RuCu3Al3 (space group R3m, no. 160); r²SCAN; volume 13.4 Å³ per atom
CTe2 (space group Cmce, no. 64); rVV10; volume 32.9 Å³ per atom
Au8In3Sn (space group R3m); optPBE-vdW; volume 21.6 Å³ per atom
Y4Rh3Pt (space group P4/mmm, no. 123), under biaxial strain of +1% in the (110) plane; GGA-PBEsol; volume 19.8 Å³ per atom